Computed values

[DFT-r2SCAN] Mo3Si (Pm-3n), H interstitial defect, another low site, H next to 1 Si and 3 Mo, 1.63 Å from the nearest ideal Si site: minimum H-Si distance = 1.78 Å, minimum H-Mo distance = 1.79 Å
[DFT-r2SCAN] TiSi2 (Fddd), H migration by the interstitial mechanism, with a the shortest axis and c the longest, at the highest saddle for diffusion within the (001) plane, H next to 2 Si and 1 Ti: minimum H-Si distance = 1.66 Å, minimum H-Ti distance = 1.80 Å, distance from H to the nearest ideal Si lattice site = 1.43 Å, hydrogen hopping distance = 1.31 Å
[DFT-r2SCAN] TiSi (Pnma), H migration by the interstitial mechanism, at the highest saddle for diffusion in three dimensions, H next to 1 Si and 2 Ti: minimum H-Si distance = 1.68 Å, minimum H-Ti distance = 1.72 Å, distance from H to the nearest ideal Si lattice site = 1.60 Å, hydrogen hopping distance = 2.27 Å